Computed values

Mo(100) slab, initially bare, with F surface coverage of 30.3 atoms per square nanometre, reaction F(g) → F(surface), 0.79 nm² surface cell by r2SCAN+rVV10 (remark: this method missed its lab check; a rebuilt layer, which a real surface needn't reach; its electronic state is in doubt; r2SCAN+rVV10's magnetism here may be an artefact) -> mean energy of reaction for building up this coverage from zero -4.62 eV
Al2 Ca1 Zn2 (I4/mmm, no. 139) by r²SCAN (remark: not checked against measurements) -> Al-s fraction of the projected DOS at the Fermi energy 5 %, Al p contribution to the projected density of states at the Fermi level 53 %, Al d-orbital share of the PDOS at EF 1 %
process SeO2Cl2(g) + e⁻ → SeO2Cl⁺(g, rearranged) + Cl(g) + 2e⁻ by CCSD(T)//ωB97X-D3(BJ) (remark: not checked against measurements) -> 0 K thermochemical limit for the reaction 11.67 eV
tetragonal (P42/nmc) Hf0.5Zr0.5O2 with Gd on 6.25% of the cation sites and compensating vacancies on 1.56% of the O sites, clamped to the polar phase's (111) plane at +3% biaxial strain, in its own lowest orientation, one quasi-random Hf15Zr15Gd2O63 cell by GGA-PBEsol (remark: not checked against measurements; the tetragonal cell is distorted, and is tetragonal only on average; 4f levels left out) -> calculated band gap (counting any defect levels) 3.81 eV
amorphous gallium-zinc oxide (5:1 Ga:Zn), Ga atom (bonded to 4 O; 2.49 Å from the defect) at an O vacancy (charge 0; the missing O was bonded to 3 Ga; nearest metals Ga at 1.5 Å, Ga at 1.9 Å, Ga at 2.5 Å, Ga at 3.1 Å and Ga at 3.5 Å) by r²SCAN (remark: such values missed their lab check; a learned potential made the glass) -> ⁷¹Ga quadrupolar coupling constant C_Q -25.4 MHz, electric field gradient asymmetry parameter 0.46
Al3Ti (I4/mmm), Ti on Al's site, site of multiplicity 4 and symmetry -4m2, D022 structure by r2SCAN + dilute-defect thermodynamics with r2SCAN vibrations (remark: not checked against measurements; uses lower magnetic states in which it wasn't relaxed) -> lg cd at thermal equilibrium, 400 °C, stoichiometric material, cd per lattice site -13.2, log10 of the equilibrium defect concentration per lattice site at 400 °C with 0.2 at.% excess Al -20.3, log10 of the equilibrium defect concentration per lattice site at 400 °C with 0.2 at.% excess Ti -6.2
In2O3 (amorphous), In atom (bonded to 5 O; 2.23 Å from the defect) at an O vacancy (charge 0; the missing O was bonded to 4 In; nearest metals In at 1.6 Å, In at 1.8 Å, In at 2.2 Å, In at 2.5 Å and In at 3.6 Å) by HSE06 on r2SCAN geometries (remark: such values missed their lab check, which had only other elements; a learned potential made the glass) -> ¹¹⁵In quadrupolar coupling constant C_Q -164 MHz
gas-phase reaction MoCl5(AsH3) → MoCl5 + AsH3 by ωB97M-V//PBE0-D3(BJ) (remark: this method missed its lab check) -> bond dissociation enthalpy (BDE) at 298 K 41.8 kJ/mol, Gibbs free energy of reaction at 298 K and 1 bar 4 kJ/mol, Gibbs free energy of reaction at 500 K and 1 bar -23 kJ/mol, Gibbs free energy of reaction at 700 K and 1 bar -50 kJ/mol